[r2SCAN molecular dynamics] rearranged form of amorphous SiO2 with F, one impact of a neutral 50 eV Ar atom, incident at 30° from the normal, on a line that passes 1.22 Å from F at the top and 0.88 Å from O 3.1 Å below the top, slab at 0 K, depths below the host's highest atom, negative above it (remark: one trajectory, not a mean; a learned potential made the glass): kinetic energy of the slab (at 27.7 fs) = 7.58 eV, kinetic energy of the slab (at 32.4 fs) = 5.57 eV, kinetic energy of the slab (at 49.6 fs) = 8.79 eV, kinetic energy of the slab (at 53.8 fs) = 13.85 eV, kinetic energy of the slab (at 90.7 fs) = 14.31 eV, kinetic energy of the slab (at 127.4 fs) = 17.97 eV
[r2SCAN on r2SCAN+rVV10 geometries] bare Pt(111), surface Pt atom (bonded to 3 Pt, and to 2 C and Al of the adsorbate; 1.8 Å above the adsorbate-free surface's top heavy atom) beside the adsorbed product of the step AlMe2* → AlMe* + Me* (earlier: AlMe3 monomer dissociates at its bond to Me), coverage 0.94 per nm² (remark: one Me had left the Al atom beforehand, which the equation doesn't show; the program warned about the relaxation's electronic state; the product may have lower forms): Bader charge of Pt (ground state) = -0.24 e, Bader charge of Pt (with the core hole, counting its charge) = -0.15 e
[r2SCAN+rVV10] a free-standing (101) film of 6 cation layers cut from tetragonal (P42/nmc) HfO2, indexed on a 3.6 × 3.6 × 5.2 Å cell, with 2 H2O taken up on each face, doped with 1 Ti for Hf per 45 Å² cell, dopants in the middle layers (remark: not checked against measurements; sensitive to the arrangement of H; its sign can depend on which middle layer the dopants took): change on doping in the vacuum-level step (face with the higher vacuum level before doping minus face with the lower vacuum level before doping) = -0.35 eV
[r2SCAN ΔSCF] gallium zinc oxide (amorphous, 1 Ga per 5 Zn), Zn atom (with a share of the trapped electrons; neighbours O at 1.97, 2.00 and 2.00 Å; nearest metal Zn at 2.35 Å; 4.81 Å from the defect) at interstitial H (charge -1; as a hydroxyl; nearest metals Zn at 2.4 Å, Zn at 2.5 Å, Zn at 2.6 Å, Zn at 2.6 Å and Zn at 2.8 Å) (remark: not checked against measurements; a learned potential made the glass; it may ionize in a larger cell; metals trap two of the electrons, and in HSE06 such forms are almost never as stable as charge +1; includes a lasting rearrangement of the glass; without the cell's charged background, about 0.2 eV higher per unit of positive charge): core-level Zn 2p binding-energy shift (relative to its element's mean in the defect-free film) = -0.32 eV
[DFT (r2SCAN)] WC (P-6m2), WC-type structure, under a constant hydrostatic pressure of 8 GPa, in shear on (0001) along [1-100], other stresses relaxed, stress and strain counted from the hydrostatic state: shortest W-C distance (among the unstrained crystal's neighbours, at the highest stress) = 2.06 Å, longest W-C distance (among the unstrained crystal's neighbours, at the highest stress) = 2.46 Å
[hybrid DFT (HSE06)] 4H-SiC (P63mc), B on C's site next to S on C's site, 4H polytype, charge 0, spin 1/2, on the hexagonal site of C and the quasi-cubic site of C, about C1 symmetry, nucleus: C with 4 Si at 1.84 to 1.89 Å, 1.84 Å from the atom with the most spin (remark: probably depends on the cell's size): isotropic ¹³C hyperfine coupling a = 38.3 MHz, axial ¹³C hyperfine coupling b (A∥ = a + 2b) = 0.66 MHz, net spin on the atom (in its Voronoi cell) = 0.027 electrons, net s spin on the atom (in its PAW sphere) = 0.005 electrons
[rev-vdW-DF2] Ir(Me-amd) adsorbed on Si-terminated IrSi(011) (axes b < a < c) precovered with 15.3 Si per nm², 1.57 nm² cell, Me-amd: N,N'-dimethylacetamidinate (remark: the surface itself rearranges; the layer rearranges into a higher form than its reference, and a lower one may exist; the layer is metastable): net Bader charge on the adsorbate = -2.04 e, work function change on adsorption = -1.05 eV, highest harmonic wavenumber of the adsorbate = 3077 cm-1
[harmonic transition-state theory on optB88-vdW//rev-vdW-DF2] the reaction Rh(acac)(cod)* → Rh(acac)* + cod* on Rh(100), acac: acetylacetonate, cod: 1,5-cyclooctadiene (remark: the same calculation in rev-vdW-DF2 missed its lab check on barriers; only an estimate, as no saddle converged): log10 of the forward rate constant in s⁻¹ (200 °C) = -5.5, log10 of the forward rate constant in s⁻¹ (300 °C) = -2.1, log10 of the forward rate constant in s⁻¹ (400 °C) = 0.4, log10 of the backward rate constant in s⁻¹ (300 °C, per site at unit coverages) = -2.9, log10 of the reaction probability per collision from the gas (300 °C) = 0.0
[r2SCAN on HSE06 geometries] cubic yttrium sesquioxide (Ia3̄, #206), zirconium dopant on an yttrium site neighboring a silicon dopant on an yttrium site (ZrY–SiY), charge +1, spin 1/2, on the Y site with 6 O at a mean 2.28 Å and the Y site with 6 O at a mean 2.28 Å, about C1 symmetry, nucleus: Y with 6 O at 2.21 to 2.66 Å, 3.98 Å from the atom with the most spin (remark: this charge is never the stable one): net spin on the atom (in its Voronoi cell) = 0.126 electrons
[HSE06//r2SCAN+rVV10] (101̄0) surface of GaN, capped with one OH per top-layer Ga and one H per top-layer N, in which 4.1 OH per nm² have been replaced by Cl, removal of one surface atom as GaCl3(g), 0.99 nm² slab cell (remark: not checked against measurements; an upper bound): removal energy (at the easiest site found, with any ligands taken from the surface) = 5.46 eV
[PBEsol on r2SCAN+rVV10 geometries] freestanding (111)-oriented monoclinic ZrO₂ (P21/c) thin film with a thickness of 6 cation layers, bare surfaces, 1 La_Zr paired with 1 H_i per 49 Å² of cell area, dopants in the surface cation layer (remark: the same calculation in r2SCAN+rVV10 missed its lab check): segregation energy from the film's middle (negative if favorable) = -2.343 eV per La
[LAK on r2SCAN geometries] gallium zinc oxide (amorphous, 2 Ga per 1 Zn), O atom (bonded to 2 Ga and 1 Zn; 2.86 Å from the defect) at an O vacancy holding two H (charge +2; as one H on metal and a hydroxyl; the missing O was bonded to 2 Ga and 1 Zn; nearest metals Ga at 1.8 Å, Ga at 1.9 Å, Zn at 3.2 Å, Ga at 3.4 Å and Ga at 3.5 Å) (remark: such values missed their lab check; a learned potential made the glass): quadrupole coupling C_Q of ¹⁷O = 4.80 MHz
[rev-vdW-DF2] cleavage reaction H₂O₂(a) → 2 OH(a) on the CO-covered Ir(111) facet (7.8 CO per square nanometre), slab cell with a surface area of 1.03 nm² (remark: the layer rearranges into a higher form than its reference, and a lower one may exist): O-O distance in the transition state (breaking bond) = 1.54 Å, magnitude of the transition state's imaginary frequency (rigid slab) = 268 cm-1, net Bader charge on the adsorbate in the transition state = 0.03 e, zero-point correction to the forward barrier = -0.05 eV
[CCSD(T)//ωB97X-D3(BJ)] gas-phase proton-transfer reaction HfFI₃ + HI → HfI₄ + HF (remark: the same calculation in ωB97M-V missed its lab check on activation energies; its basis overbinds saddles with such heavy atoms, so the barrier is probably too low): activation enthalpy at 298 K (from separated reactants, singlet path) = 40.7 kJ/mol
[DFT-PBEsol] cubic equiatomic cobalt-iron (CoFe) (Pm3̄m, #221), stretched along [100], otherwise unconstrained: distance between the Co-Co neighbours that the load stretches most (at 0% tensile strain) = 2.802 Å, distance between the Co-Co neighbours that the load stretches most (at 1% tensile strain) = 2.830 Å, distance between the Co-Co neighbours that the load stretches most (at 2.5% tensile strain) = 2.872 Å, distance between the Co-Co neighbours that the load stretches most (at 5% tensile strain) = 2.942 Å, distance between the Co-Co neighbours that the load stretches most (at 7.5% tensile strain) = 3.012 Å, distance between the Co-Co neighbours that the load stretches most (at 10% tensile strain) = 3.082 Å
[RPBE//rev-vdW-DF2] SiH3SiHSiH3 adsorbed on Si-terminated tetragonal MoSi2(112) precovered with 3.6 (Cp) per nm², slab cell with a surface area of 1.65 nm² (remark: the same calculation in rev-vdW-DF2 missed its lab check on clean surfaces; the layer rearranges into a higher form than its reference, and a lower one may exist; the search may have missed a lower arrangement of the layer; the clean surface's cell may differ in width): change in adsorption energy from the clean surface (positive if weaker) = 2.10 eV
[r2SCAN on HSE06 geometries] wurtzite zinc monoxide, lithium dopant on a zinc site neighboring a silver dopant on a zinc site (LiZn–AgZn), charge 0, spin 1, about Cs symmetry, nucleus: O with 3 Zn at 2.01 to 2.02 Å and 1 Ag at 2.10 Å, 2.1 Å from the atom with the most spin (remark: in a test radical the isotropic part was over 25% off the all-electron value): isotropic ¹⁷O hyperfine coupling a = -26.1 MHz, axial ¹⁷O hyperfine coupling b (A∥ = a + 2b) = -20.7 MHz
[r2SCAN on r2SCAN+rVV10 geometries] uncovered (110) face of copper, adsorbed product of the step SiMe3(NMe2) → SiMe3* + NMe2*, coverage = 0.93/nm2 (remark: the product may have lower forms): work function with the adsorbate = 3.97 eV
[B3LYP-D4/C-PCM] earliest intermediate in the solution-phase (aqueous) Si-Si bond cleavage of SiF₃-SiH₂F (silicon cluster model) by F⁻, 3 further explicit waters, etchant at 1 mol/L, associative path; at this point: adduct: Si-Si distance (bond to the leaving group) = 2.337 Å
[rev-vdW-DF2] subsurface hydrogen occupying an interstitial position in Al-terminated NiAl(100), adsorbate density 10.6 H nm⁻² (7/cell), lowest-energy subsurface position of the weakest-bound atom for depths down to 2.15 Å, remaining adsorbates on the surface (remark: this method missed its lab check on pure metals): energy relative to H on the surface = 0.60 eV
[r2SCAN on HSE06 geometries] monoclinic HfO2 (P21/c), Zr on Hf's site next to Zr on Hf's site, charge -1, spin 1/2, about C1 symmetry, nucleus: Zr with 7 O at 2.09 to 2.30 Å, part of the defect and with the most spin (remark: not checked against measurements): quadrupole coupling eQVzz/h of ⁹¹Zr = -17.8 MHz
[RPBE//rev-vdW-DF2] the reaction Ti(N(CH3)2)2Cl2* → Ti(N(CH3)2)Cl2* + N(CH3)2* on Al-terminated Al3Ti(110) precovered with 17.1 H per nm², 1.4 nm² cell (remark: the layer rearranges into a higher form than its reference, and a lower one may exist; the search may have missed a lower arrangement of the layer): energy of the transition state relative to the gas-phase reactant = 1.02 eV, energy of the transition state less that on the clean surface, both relative to the gas = 0.66 eV
[transition-state theory on PBEsol] a single Zn adatom at a B step (with a triangular microfacet) of Hf(0001) (remark: the same calculation in r2SCAN+rVV10 missed its lab check on barriers): rate per path of hopping on the terrace (25 °C) = 9.2e+08 s⁻¹, rate per path of hopping on the terrace (100 °C) = 4.5e+09 s⁻¹, rate per path of hopping on the terrace (250 °C) = 2.7e+10 s⁻¹, rate per path of hopping on the terrace (400 °C) = 7.3e+10 s⁻¹
[optB88-vdW//rev-vdW-DF2] atomic I adsorbed on Si-terminated NiSi2(111) precovered with 15.6 Si per nm², 1.15 nm² cell (remark: the same calculation in rev-vdW-DF2 missed its lab check on clean surfaces): adsorption energy (negative if bound) = -2.44 eV, change in adsorption energy from the clean surface (positive if weaker) = 0.09 eV